[DFT-PBEsol] ZnHg3SeTe3 [No. 160]: bulk modulus = 45 GPa
[MACE-MPA-0 (machine-learned potential)] Mg2Ge2AsP3 [No. 5]: formation energy = -0.3 eV/atom
[DFT-r2SCAN] CaCoSn [P4/nmm]: magnetic moment = 0.6 μB/atom
[DFT-HSE06] AlIn3Se4 [No. 221] (remark: doubtful: the cell and its end members may not have kept one structure): energy of mixing from InSe and AlSe in the Fm-3m structure = 36.24 meV/atom
[DFT-HSE06] A15 vanadium-gallium: volume = 13 Å³/atom
[r²SCAN+rVV10] Pb7ZnTe8 [No. 47]: calculated band gap = 0.4 eV
[WC] Cs2HgSe [Fm-3m]: formation energy = -0.8 eV/atom
[DFT (LDA)] MgAg2SiSe4 [I-42m], +3% uniaxial strain along [001]: calculated smallest direct gap = 0.562 eV
[revTPSS] MgCdSTe [No. 160]: volume = 29 Å³/atom
[DFT-PBEsol] Ga5Al2As4Sb3 [No. 160], (10-10) biaxial strain, ε = -0.5%: volume = 25 Å³/atom
[SevenNet-0 (machine-learned potential)] BaGaGeF [No. 129]: formation energy = -1.7 eV/atom
[rVV10] TaBSe [No. 166]: density of states within about 0.2 eV of the Fermi level = 0.209 states/eV per atom, shear modulus (Hill average) = 48.05 GPa, Young's modulus (Hill average) = 119.4 GPa, elastic constant C11 = 261.1 GPa, elastic constant C12 = 64.73 GPa, elastic constant C13 = 20.98 GPa
[DFT-PBEsol] PbCdSn2S4 [No. 10]: bulk modulus = 64 GPa
[vdW-DF] SrLaCo [No. 63]: formation energy = 0.0 eV/atom
[AM05] ZnCd3S2Se2 [No. 160] (remark: doubtful: it includes the strain energy of another functional's geometry): formation energy = -0.4 eV/atom
[DFT-PBEsol] Au3Cu [No. 65]: density of states within about 0.2 eV of the Fermi level = 0.297 states/eV per atom, mean Fermi velocity = 10.73 10⁵ m/s, Drude plasma energy (mean over directions) = 8.268 eV, resistivity times mean free path, ρλ (mean over directions) = 8.782 10⁻¹⁶ Ω m²